DFT results

crystal	system	method	remark	infrared band strength per cell, summed over the two in-plane axes [km/mol]
alpha-cristobalite SiO2 (101) surface carrying 4.9 × 10¹⁴ single silanols/cm²	band of the antisymmetric Hf-O stretch of OH bonded to Hf (one mode per cell) at the reacting site before the step Hf-O-H* + Hf(NMe2)4 → Hf-O-Hf(NMe2)3* + HNMe2 (earlier: HfCl4 binds at O-H and loses Cl as HCl, then H2O replaces the grafted group's Cl with OH, releasing HCl (three times)), 1.6 nm² cell	DFT-PBEsol	not checked against measurements; less sure, as it couples to atoms that were held; rough, from few k-points	250